Calculated properties

1. single C atom inserted into amorphous Ti₃₅Si₂₂N₄₃, in one cell, at the most stable site, with nearby atoms Si 1.88, Ti 2.04, Ti 2.05, Ti 2.22, Ti 2.22 Å away, without zero-point energy: DFT-r2SCAN (remark: not checked against measurements; a site's energy may be too low, if the glass itself settled; a cell of the glass isn't fully settled; a most stable site has a host atom moved to another place, and a lower one may have been missed; a learned potential made the glass) solution energy per atom at the lowest-energy site, referenced to diamond -0.02 eV